Computed values

HfTe₂, 2D sheet, two layers, parallel, Te over a deeper Te / PBEsol / work function 4.76 eV
Co₃Ni₃N₂ [P321], 1 + 1 superlattice / PBE (remark: doubtful: it includes the strain energy of another functional's geometry) / energy of formation 0.09 eV/atom
ferroelectric LiTaO₃ / HSE06@PBE / computed band gap 5.66 eV; vs experiment: band gap 4.7 eV
Pd [Fm-3m] / LDA (remark: doubtful) / density of states within about 0.4 eV of the Fermi level 1.689 states/eV per atom
PtSe2, sheet / HSE06 / electron affinity 4.21 eV
TaS₂, 2D sheet, two layers, turned 180°, S over a hollow / MS2 / density of states within about 0.2 eV of the Fermi level 0.737 states/eV per atom
Pb₂CSn [P6₃mc] / LDA / volume 25.0 Å³/atom
InGaAl₂As₃Sb [P2₁], 2 + 2 superlattice / PBE / hole mass (harmonic mean over directions) 0.137 m_e
LaYCl₆ [P-6] / PBEsol / lattice constant a 7.356 Å / lattice constant c 4.156 Å / density 3.755 g/cm³ / mean distance to the nearest neighbour 2.834 Å / mean distance from Cl to its 3 nearest neighbours 2.863 Å
ZrS₂, 2D sheet, two layers, parallel, S over a deeper S / LDA / ionization energy 6.45 eV
PdBrCl [Cc], 1 + 1 superlattice / rev-vdW-DF2 / mean distance from Br to its 2 nearest neighbours 2.444 Å / mean distance from Cl to its 2 nearest neighbours 2.347 Å
CeYCu₄Si₂Ge₂ [P4mm], 1 + 1 superlattice / PBE / density 6.789 g/cm³ / mean distance to the nearest neighbour 2.538 Å / lattice constant a 4.071 Å / lattice constant c 10.10 Å / mean distance from Ce to its 16 nearest neighbours 3.194 Å / mean distance from Y to its 16 nearest neighbours 3.173 Å
Sc₂TaNbO₈ [P-1], 2 + 2 superlattice / MACE-MPA-0 (machine-learned potential) / bulk modulus 162 GPa
HfZrCN [P3m1], 1 + 1 superlattice / r2SCAN / density of states within about 0.4 eV of the Fermi level 0.290 states/eV per atom
MoTe₂, 2D sheet, two layers, parallel, Te over Te / HSE06@PBE (remark: doubtful: the step to a band edge, which was taken from another method's bands, may not hold here) / computed smallest direct gap 1.621 eV
Cu₂ScGaO₄ [P-3m1], 1 + 1 superlattice / PBEsol / energy of formation -1.88 eV/atom